Calculated properties

α-alumina (R-3c), Zr_Al, charge -1, spin 1, about C3 symmetry, nucleus: Al with 6 O at 1.84 to 1.97 Å, 4.76 Å from the atom with the most spin, mean of 3 alike by DD-PBE0 on HSE06 geometries (remark: the isotropic part lacks core polarization) => isotropic ²⁷Al hyperfine coupling a 2.46 MHz, axial ²⁷Al hyperfine coupling b (A∥ = a + 2b) 0.25 MHz
the reaction NH* → H* + N* on Ni/Si-terminated NiSi(010) (axes b < a < c) by harmonic transition-state theory on RPBE//rev-vdW-DF2 => log10 of the forward rate constant in s⁻¹ (200 °C) -0.7, log10 of the forward rate constant in s⁻¹ (300 °C) 1.7, log10 of the forward rate constant in s⁻¹ (400 °C) 3.4, log10 of the backward rate constant in s⁻¹ (300 °C, per site at unit coverages) 3.0
loss of H⁻ from C2H5 on gas-phase electron attachment to leave neutral C2H4, parent molecule: ethyl radical by CCSD(T)//ωB97X-D3(BJ) (remark: not checked against measurements) => thermochemical threshold energy at 0 K 0.77 eV
Si substituting for Al at the metastable form of the coincidence interface of RuAl(110) with O-terminated α-quartz SiO2(0001), one solute atom per 1.26 nm², matched at 10:6 surface cells, rotated by 0°, SiO2 strained by 1.1% and -1% by DFT-r2SCAN (remark: not checked against measurements; an idealized interface, with no sites tried inside the SiO2; the partner has distorted; the clean interface may be only metastable; may not be fully relaxed; the host has moments that may be an artifact; the interface was relaxed in a higher electronic state) => segregation energy from a substitutional site in bulk RuAl (negative if bound) (most stable site) -0.27 eV
bixbyite indium oxide (Ia-3), Mo_In, in its lowest form at each charge by DFT-r2SCAN (remark: the supercell may bias an open shell's anisotropy; not checked against measurements) => lowest principal value of the elastic dipole (positive if it expands the crystal) (charge +1, Fermi level at the valence band top) -4.6 eV, middle principal value of the elastic dipole (positive if it expands the crystal) (charge +1, Fermi level at the valence band top) -3.9 eV, highest principal value of the elastic dipole (positive if it expands the crystal) (charge +1, Fermi level at the valence band top) -3.0 eV
diamond cubic Si (Fd-3m), interstitial Re, in its lowest form at each charge by DFT-HSE06 => relaxation volume (charge +1, Fermi level at the valence band top) 1.8 Å³, relaxation volume (charge +1, Fermi level at the conduction band bottom) -1.0 Å³, slope of the formation energy with tensile biaxial strain in the (001) plane (charge +1, Fermi level at the valence band top) -14 meV/%, slope of the formation energy with tensile strain under uniaxial stress along [110] (charge +1, Fermi level at the valence band top) -7 meV/%
zinc oxide (ZnO), Sb_Zn, charge +3, no free-carrier scattering, averaged over directions by r2SCAN + T-matrix and Boltzmann transport (remark: this method missed its lab check on dopants that give free carriers; the defect's scattering is probably a little low; the change in the bonds probably reaches beyond the atoms calculated) => threshold defect concentration (lowering the lattice thermal conductivity at 300 K by 10%) 5.7e+18 cm⁻³, threshold defect concentration (lowering the lattice thermal conductivity at 300 K by 50%) 8.8e+19 cm⁻³
monoclinic HfO2(001) ALD starting surface with 7.6 bridging hydroxyls (OH) per nm², reaction O-Hf(NEtMe)3* + H2O → O-Hf(NEtMe)2(OH)* + HNEtMe (co-reactant's ligand exchange; following O-H* + Hf(NEtMe)4 → O-Hf(NEtMe)3* + HNEtMe; the grafted Hf is bonded to two O and one OH of the surface), 1.06 nm² cell by r2SCAN+rVV10 => length of the new Hf-O bond in the product 1.95 Å
bare molybdenum(110), MoOCl4 adsorbed on a full inhibitor layer of acetic acid (bound by AcOH → C2H3O* + O* + ½ H2; 3.9 per nm²), less one molecule per cell,, 1.54 nm² cell by optB88-vdW//r2SCAN+rVV10 (remark: not checked against measurements) => molecular adsorption energy (negative if bound) -3.20 eV
Au (Fm-3m), free-standing 0.47 nm diameter [111] nanowire, 7 atoms per repeat by RPBE on rescaled r2SCAN geometries => density of states at the Fermi level 1.17 states/(eV atom)
amorphous Si3N4 with 4.3 NH2 and 4.3 NH per nm², reaction N-H* + Mo(NtBu)2(NMe2)2 → N-Mo(NtBu)2(NMe2)* + HNMe2 (Mo(NtBu)2(NMe2)2 = bis(tert-butylimido)bis(dimethylamido)molybdenum) at a full inhibitor layer of acetylacetone (enol) (bound by Hacac + NH2* → C5H7O2* + NH3; 3.4 per nm²), less one molecule per cell,, 1.16 nm² cell, gas at 10 Pa by transition-state theory on ωB97M-V//r2SCAN+rVV10 (remark: not checked against measurements; crowded by its periodic images; from a constrained structure, not a true saddle; its edge-sharing tetrahedra may be unusually reactive; one patch of a glass that a learned potential made; the slab has a lower form; with estimated vibrations) => Arrhenius activation energy of the reaction from the adsorbed state (250 °C) 3.23 eV, log10 of the rate constant of the reaction from the adsorbed state in s⁻¹ (250 °C) -20.4
isolated neutral Sn–Ta atom pair, lowest electronic state found, head-on collision, by centre-of-mass energy by scalar-relativistic MP2 (remark: not checked against measurements; lacks spin-orbit coupling, which matters here; less sure, as one determinant describes the pair poorly) => distance of closest approach (at 10 eV) 1.756 Å, distance of closest approach (at 30 eV) 1.521 Å
the gas-phase dissociation Nb(vinyl)F4 → NbF4 + C2H3 by r2SCAN-D4//ωB97X-D3(BJ) (remark: not checked against measurements) => bond dissociation energy at 0 K 2.71 eV
C2F2 + F⁺ + 2e⁻ channel in the electron ionization of gas-phase C2F3, parent molecule: trifluorovinyl radical by r2SCAN-D4//ωB97X-D3(BJ) (remark: not checked against measurements) => thermochemical threshold energy at 0 K 21.09 eV
HfO2:(Ta,N) in the polar Pca2₁ phase, 3.12% cation-site Ta and 1.56% anion-site N, stress-free, one quasi-random Hf31TaO63N cell, single domain, axis 1 the long one and 3 along the polarization as counted from fluorite by DFT-r2SCAN (remark: not checked against measurements) => elastic constant C11 385 GPa, elastic constant C22 419 GPa, elastic constant C33 415 GPa, elastic constant C23 134 GPa, elastic constant C13 110 GPa, elastic constant C12 145 GPa
a-SiO2 with a surface OH coverage of 4.1 per nm², inhibitor layer of butylphosphonic acid (bound by BuPO3H2 + OH* → PC4H10O3* + H2O), 1.45 nm² cell by ωB97M-V//r2SCAN+rVV10 (remark: r2SCAN+rVV10 missed its lab check on layers' densities and losses; one patch of a glass that a learned potential made; the reference surface relaxed to a lower form; the slab has a lower form) => saturation coverage (until sites run out or further molecules gain over 0.6 eV less than the first) 3.4 molecules per nm²
reaction Ir(acac)(CO)2* → Ir(CH3C(O)CC(CH3)O)(CO)2* + H* on Ir(111) precovered with 5.0 O per nm², 1.61 nm² cell, acac: acetylacetonate by r2SCAN+rVV10//rev-vdW-DF2 (remark: the same calculation in rev-vdW-DF2 missed its lab check on clean surfaces' barriers; the clean surface's cell may differ in width) => energy of the transition state less that on the clean surface, both relative to the gas 0.74 eV
GaN(0001) with 75% of the surface Ga atoms bearing OH and 25% bearing H2O, reaction OH* + aniline → NHPh* + H2O, 1.05 nm² cell by r2SCAN+rVV10 (remark: other bonds change too; the polar slab has an unscreened field; the slab has a lower form) => Bader charge of the reacting Ga atom at the transition state 1.69 e, Bader charge of the reacting O atom at the transition state -1.33 e, Bader charge of the reacting N atom at the transition state -1.32 e, Bader charge of the reacting H atom at the transition state 0.58 e
cubic IrAl (Pm-3m), freestanding [111]-oriented nanowire, 0.57 nm in diameter,, 10 atoms per repeat, as Al5Ir5 by DFT-r2SCAN => density of states at the Fermi level (broadened, with the Fermi level inside its gap) 0.324 states/(eV atom)
cyclo[CCHCHCHCHCH]_ads → cyclo[CCCHCHCHCH]_ads + H_ads at the rhodium (211) surface by optB88-vdW//rev-vdW-DF2 (remark: the same calculation in rev-vdW-DF2 missed its lab check) => activation barrier from the adsorbed reactant 0.81 eV
the aqueous half-reaction [Cu(C3H5NO2S)(H2O)3] + e⁻ ⇌ [Cu(C3H5NO2S)(H2O)]⁻ + 2 H2O, ligand, in any protonation state: L-cysteinate by PBE0-D3(BJ)/SMD//B3LYP-D4 with no outer waters and a literature proton hydration energy (remark: the same calculation in ωB97M-V/SMD missed its lab check; the method's mean absolute error on like measurements is 0.38 V) => standard reduction potential vs SHE -0.13 V
amorphous indium gallium zinc oxide with an atomic ratio of In:Ga:Zn = 1:2:1, O atom (bonded to 1 In, 1 Ga and 2 Zn at 1.82 to 2.30 Å), defect-free, quenched sample 2 by r2SCAN with semicore states (remark: such values missed their lab check; a learned potential made the glass) => quadrupole coupling C_Q of ¹⁷O -3.45 MHz
[RuF3(H2O)3] species in an aqueous medium, octahedral, doublet by B3LYP-D4/C-PCM with no outer waters => highest harmonic wavenumber 3792 cm-1
the gas-phase reaction Y(acac)3 + H2O → Y(OH)(acac)2 + Hacac, acac: acetylacetonato by PBE0-D3(BJ) (remark: not checked against measurements) => reaction enthalpy at 298 K 85.4 kJ/mol, reaction entropy at 298 K and 1 bar 54 J/(mol K)
layered hexagonal (held flat) Al0.75Sc0.25N with P on 8.33% of the anion sites, stress-free, one quasi-random Al36Sc12P4N44 cell by HSE06 on r2SCAN+rVV10 geometries (remark: not checked against measurements) => energy relative to the wurtzite phase 215.5 meV per formula unit
gaseous Ru(CO)(PH3), name: carbonyl(phosphine)ruthenium by PBE0-D3(BJ)//ωB97X-D3(BJ) (remark: not checked against measurements) => anion vertical detachment energy 1.12 eV
gas-phase dissociative electron attachment e⁻ + HfCl3(StBu) → HfCl3 + StBu⁻ by r2SCAN-D4//ωB97X-D3(BJ) (remark: not checked against measurements) => thermochemical threshold energy at 0 K 1.94 eV
gas-phase reaction [HfF4]2 → 2 HfF4 by a collision-limit estimate on ωB97M-V//PBE0-D3(BJ) (remark: not checked against measurements) => log10 of an upper bound on the high-pressure rate constant in s⁻¹ (200 °C) 6.2, log10 of an upper bound on the high-pressure rate constant in s⁻¹ (300 °C) 8.2, log10 of an upper bound on the high-pressure rate constant in s⁻¹ (400 °C) 9.6
HBr-mediated Ge–Te bond scission in the GeTe model cluster GeH2(OH)-TeGeH3 in water, 3 further explicit waters, etchant at 1 mol/L, its parts already together, direct path with no adduct by r2SCAN-D4/SMD//B3LYP-D4 (remark: this method missed its lab check; the change with temperature is unreliable; the vibrations don't confirm a saddle) => log10 of the Eyring rate per bond in s⁻¹ (80 °C, 1 mol/L of preassociated etchant) 2.0
AlN(0001) with 75% of the surface Al atoms bearing NH2 and 25% bearing NH3, reaction Ru(tmm)(CO)3 → Ru(tmm)(CO)2* + CO (Ru(tmm)(CO)3 = tricarbonyl(trimethylenemethane)ruthenium), 1.00 nm² cell, gas at 10 Pa by transition-state theory on r2SCAN+rVV10 (remark: not checked against measurements; the polar slab has an unscreened field) => Arrhenius activation energy of desorption of the gaseous product (250 °C) 0.08 eV, log10 of the prefactor of desorption of the gaseous product in s⁻¹ (250 °C) 13.6, log10 of the rate constant of desorption of the gaseous product in s⁻¹ (250 °C) 12.8
cluster of 3 Rh atoms on Si0.5Ge0.5(100)-2×1 whose dimer atoms are all singly H-terminated, lowest form found, including any reaction with the surface by r2SCAN+rVV10 (remark: an atom lies within the surface; it reacts with the surface, and a lower structure may well be missing) => shortest Rh-Rh distance within the cluster 2.72 Å, shortest distance to a surface H atom 1.70 Å, net Bader charge on the cluster -2.60 e, net Hirshfeld spin moment on the cluster 0.3 μB, adhesion energy against the free cluster frozen in this shape (positive if bound) 11.56 eV
gas-phase dissociation SnH3(OMe) → SnH3 + OCH3 by r2SCAN-D4//ωB97X-D3(BJ) (remark: not checked against measurements) => bond dissociation energy at 0 K 3.02 eV